PBE run on VCo3N in Pm-3m, +1.5% biaxial strain in the (001) plane finished: magnetization M = 1.0 μB per atom
TPSS run on GeSi2N4 in R3m, at 16 GPa finished: hole effective mass (harmonic mean over directions) = 0.849 m0